First-principles data

TeSeO<sub>4</sub> (space group #46) by HSEsol (remark: without LO-TO splitting) -> highest Γ-point phonon frequency 875 cm⁻¹
(CO<sub>2</sub>)(BF<sub>3</sub>)(CF<sub>4</sub>)(ClO<sub>2</sub>F)<sub>2</sub> (space group #5) by r2SCAN+D4 -> V/N 15.2 Å3/atom
V<sub>2</sub>MoN<sub>3</sub> (space group #189) by r2SCAN -> total magnetic moment per atom 0.00 Bohr magnetons per atom
PbLa<sub>2</sub>Ti<sub>4</sub>O<sub>12</sub> (space group #38) by HSE06 -> V/N 12.4 Å3/atom